Simulation summary

Compound  Space group  Method  Lattice parameter a [Å]  Unit-cell edge length b [Å]  Lattice parameter c [Å]  Conventional-cell β [degrees]
Li2FeF5  C2/c  PBE+U  10.20  5.138  7.241  111.8